First-principles data

Ag2HgSiSe3Te (space group Cm, #8), (010)-oriented surface, d_slab = 12.5 Å
functional: HSE06
surface energy per unit area: 0.22 J/m²

Sc5IrZn4 (space group P4/mmm, #123)
functional: r²SCAN
theoretical energy gap: 0.00 eV

Ti2NbCo4Ag (space group P2/m, #10)
functional: PBEsol+DMFT
long-time d-shell moment in the paramagnet (maximum over sites): 0.429 Bohr magnetons
maximum short-time (τ = 0) d-shell moment: 1.746 Bohr magnetons
m*/m_band: 1.522

Ba3CaNi (space group R-3m, #166), Fe atom occupying a Ni lattice site, 1 in every 7 substituted
functional: r²SCAN
DOS within ~0.4 eV of E_F: 0.819 states/eV per atom
electron spin polarization in an energy window around E_F: -0.46 %
total magnetic moment per cell: 1.33 Bohr magnetons
largest on-site spin moment: 2.846 Bohr magnetons

Ca5MgTe4S2 (space group C2/m, #12)
functional: SG4
directionally averaged hole effective mass (harmonic mean): 0.337 m_e

ZrTiAs2Te2 (space group Imm2, #44), neutral Zr-on-Ti antisite defect, 30-atom host supercell, chemical potentials taken from the elemental phases
functional: MACE-MPA-0 (machine-learned potential)
energy of formation: -0.46 eV

Ba2Pt6GaGe (space group R-3m), K substituting for Ba, 1 in 6
functional: r²SCAN
energy of substitution: 1.84 eV

Li2SiTeO6 (space group R3, #146), neutral Si-site vacancy, cell size N_atoms = 70
functional: r²SCAN
total magnetic moment per cell: 4 Bohr magnetons
largest on-site spin moment: 0.652 Bohr magnetons

La2NTe (space group P4/nmm, #129), (001)-oriented surface, d_slab = 9.3 Å
functional: rMS-RPBEl
remark: doubtful: it includes the strain energy of another functional's geometry
surface energy per unit area: 0.25 J/m²

La2ScAg (space group P4mm, #99), neutral Ag-on-Sc antisite defect, 32-atom host supercell, chemical potentials taken from the elemental phases
functional: PBEsol
energy of formation: 0.25 eV

LuY2Co9 (space group R-3m, #166)
functional: SevenNet-0 (machine-learned potential)
C44: 32.16 GPa
highest Γ-point phonon frequency of the simulation cell: 274.0 cm^-1
Poisson's ratio (Hill): 0.371
v_L (polycrystal): 4.235 km s⁻¹
v_t (polycrystal): 1.917 km s⁻¹
θ_D from the mean sound velocity: 264.8 K

Sc2Pd2Sn (space group P4/mbm), (100) surface, 3.7 Å film
functional: r²SCAN
surface energy per unit area: 1.40 J/m²